Crystal	Symmetry	System	Theory	Remark	Result
Ba4BiAsO8	#65	ε = +1.5% along [100], all other strain components zero	r2SCAN-L	-	energy relative to the unstrained cell 1.479 meV/atom; uniaxial stress, positive in tension 2.346 GPa
MgCdZnO3	#164	ε_[0001] = -1%, uniaxial	PBEsol	-	energy relative to the unstrained cell 0.735 meV/atom; uniaxial stress, positive in tension -2.204 GPa
Fe4Al3	#139	ε = +4.5% along [001], all other strain components zero	PET-OMat-S (machine-learned potential)	-	energy relative to the unstrained cell 11.53 meV/atom; uniaxial stress, positive in tension 6.199 GPa
SnSb2S2Te2	#160	ε = +2.4% along [1-100], all other strain components zero	rVV10	-	energy relative to the unstrained cell 3.362 meV/atom; uniaxial stress, positive in tension 1.299 GPa
Sr2Ca2Bi2S	#139	ε_[001] = -3%, uniaxial	PBEsol	-	energy relative to the unstrained cell 8.292 meV/atom; uniaxial stress, positive in tension -2.791 GPa
NaAgAl2S4	#82	-2% isotropic strain within the (001) plane	r2SCAN+D3(BJ)	-	energy relative to the unstrained cell 2.308 meV/atom; mean in-plane stress, positive in tension -0.870 GPa
wurtzite ZnTe	P63mc	+0.75% biaxial strain in the (10-10) plane	r2SCAN	-	energy relative to the unstrained cell 0.956 meV/atom; mean in-plane stress, positive in tension 0.709 GPa
Nb2Cr3Mo	#166	+1% isotropic strain within the (0001) plane	PET-OMat-S (machine-learned potential)	-	energy relative to the unstrained cell 2.567 meV/atom; mean in-plane stress, positive in tension 2.739 GPa
α-PbO2-type germanium(IV) oxide	-	+1.8% [001]/[010] shear strain	PBEsol	-	energy relative to the unstrained cell 1.159 meV/atom; shear stress 2.234 GPa
L12 Pt3Ag	Pm-3m	-0.8% uniaxial strain along [001]	PET-OMat-S (machine-learned potential)	-	energy relative to the unstrained cell 0.289 meV/atom; uniaxial stress, positive in tension -0.718 GPa
LaLuCu2O2Se2	#99	+2% biaxial strain in (100), no Poisson relaxation	r2SCAN	-	energy relative to the unstrained cell 8.187 meV/atom; mean in-plane stress, positive in tension 3.693 GPa
TaRu5Si4	#123	+1.5% isotropic strain within the (110) plane	LDA	doubtful	energy relative to the unstrained cell 7.258 meV/atom